| formula | symmetry | system | theory | volume per atom [Å^3/atom] |
|---|---|---|---|---|
| Hg2Zn6S7Se | P3m1 | - | DFT (PBEsol) | 21 |
| trigonal GePb8C3 | #156 | (0001) in-plane biaxial strain of -0.5% | rev-vdW-DF2 | 26 |